Rh6SnPb (space group Cmmm, No. 65) by DFT-r2SCAN → density of states within about 0.4 eV of the Fermi level 1.067 states/eV per atom, shear modulus (Hill average) 76.88 GPa, Young's modulus (Hill average) 205.8 GPa, energy of mixing from Rh3Sn and Rh3Pb in the I4/mmm structure 1.752 meV/atom, Poisson's ratio (Hill average) 0.339, longitudinal speed of sound in a polycrystal 4.984 km/s
Ni2AgTe3 (space group P-3m1, No. 164), neutral Va_Ag, pure-element reservoirs, 36-atom supercell by DFT-r2SCAN → formation energy 0.26 eV
InAl2Se3 (space group C2/m) by rev-vdW-DF2 → calculated band gap 1.25 eV
SrCa3Zr4N8 (space group C2/m, No. 12) by HSE03+SOC (remark: doubtful: the cell and its end members may not have kept one structure) → energy of mixing from CaZrN2 and SrZrN2 in the Imma structure 31.17 meV/atom
Hf2TiSi2 (space group P4/mbm, No. 127) by HSEsol → density of states within about 0.2 eV of the Fermi level 0.530 states/eV per atom
CoSO4 (space group Pnma), F substituting for O (3-fold site), 1 in 32 by DFT-HSE06 (remark: not the ground state; doubtful: it includes the strain energy of another functional's geometry) → substitution energy 2.68 eV
KNa2GaH6 (space group Fm-3m, No. 225) by SG4 → highest zone-centre vibration of the computed cell 1608 cm⁻¹
Y2AuIn8 (space group P4/mmm, No. 123) by DFT-r2SCAN → lattice constant a 4.726 Å, lattice constant c 12.05 Å
HfNiGe (space group P63mc), (10-10) surface, 3.5 Å film by PBEsol+DMFT → largest lasting moment of a d shell in the paramagnet 0.164 μB, largest instantaneous moment of a d shell 1.016 μB, mass enhancement of the quasiparticles 1.233
Sn3Si5 (space group Pmm2, No. 25) by DFT-HSE06 → calculated widest gap near the Fermi level 0.394 eV, calculated gap between filled and empty levels 0.394 eV
LaBiAl2O6 (space group Imm2), Ti substituting for Bi, 1 in 4 by DFT (LDA) (remark: doubtful: it includes the strain energy of another functional's geometry) → substitution energy -3.22 eV
V6WGe (space group Amm2, No. 38), neutral Va_V (site 1 of 4), calculated in a cell of 32 atoms by DFT-r2SCAN → mean outward shift of the defect site's first shell of neighbours -0.072 Å, largest shift of a host atom 0.142 Å
β-cobalt(II) pyroarsenate by DFT-PBEsol (remark: doubtful: it relaxed to a cell whose proportions differ from the given one's by over 8%) → largest spin moment on one atom 2.528 μB
YTi2S4I (space group P4/mmm), (101) surface, 8.3 Å film by DFT (LDA) → calculated band gap 0.00 eV
Fe5Ni6Cu (space group Cmmm, No. 65), (0 1 0) surface plane, 10.5 Å thick film by DFT-r2SCAN → magnetic moment 1.61 μB per atom
Ru3Cu2Al5 (space group P2/m, No. 10) by DFT-r2SCAN → calculated band gap 0.00 eV
HfTeSe4 (space group C2/m, No. 12), atomically thin sheet, number of layers: 3 by TASK → electron affinity 4.25 eV
Zr6InC (space group R-3, No. 148), (11-20) surface plane, 12.8 Å thick film by MGGAC → density of states within about 0.2 eV of the Fermi level 0.925 states/eV per atom
Sc2RuIrZn2 (space group Pm, No. 6) by SOGGA → density of states within about 0.4 eV of the Fermi level 0.474 states/eV per atom
Mg3Ga (space group Cmcm, No. 63) by PET-OMat-S (machine-learned potential) → volume 21.1 Å³ per atom
Mg3Cd3S5Te (space group Cm), neutral Mg vacancy (next to 4 S), 36-atom cell, from the pure elements by DFT (LDA) (remark: doubtful: it includes the strain energy of another functional's geometry) → formation energy 5.57 eV
Pb7S5Se2 (space group C2/m, No. 12) by DFT-r2SCAN → lattice constant a 7.385 Å, lattice constant b 4.266 Å, lattice constant c 24.50 Å
Hf3Si3N8 (space group C2, No. 5), In_Si (site 2 of 2), 1/6 substitution by DFT-PBEsol → net spin moment of the cell 0.999 μB, largest spin moment on one atom 0.146 μB
Ba4Bi2O (space group P21/m) by DFT-HSE06 → calculated widest gap near the Fermi level 0.951 eV, calculated gap between filled and empty levels 0.951 eV
ScPd2Sn (space group P63/mmc, No. 194), (10-10) surface plane, 7.7 Å thick film by DFT-r2SCAN → mean distance to the nearest neighbour 2.652 Å, distance between the film's outermost nuclei 6.142 Å, shortest distance between two atoms 2.611 Å
CaMg8 (space group I4/mmm, No. 139), Cd_Mg (next to 1 Ca and 11 Mg), 1/24 substitution by DFT-HSE06 → substitution energy -0.29 eV
NaMoTl2F6 (space group Fm-3m, No. 225) by DFT-PBEsol → largest spin moment on one atom 1.880 μB
RbScGeBr6 (space group P312), (11-20) surface, 14.0 Å film by DFT-HSE06 → calculated band gap 3.85 eV
BaAg2IrF8 (space group P2/m, No. 10), neutral Va_F (2-fold site), calculated in a cell of 36 atoms by DFT-r2SCAN (remark: doubtful: the average over energy may be far from the value at the Fermi level itself, and can even change the other way) → density of states within about 0.4 eV of the Fermi level 0.265 states/eV per atom
Rb2SrSnTe4 (space group I-42m, No. 121), (0 0 1) surface plane, 15.9 Å thick film by DFT-r2SCAN → electron affinity 4.08 eV
Au3Sb2 (space group Pbam, No. 55), (0 1 0) surface plane, 8.4 Å thick film by DFT-HSE06 (remark: doubtful: it includes the strain energy of another functional's geometry) → surface energy 0.40 J/m²
RhZnSb (space group F-43m, No. 216), (1 1 0) surface plane, 8.6 Å thick film by DFT (LDA) → work function 4.84 eV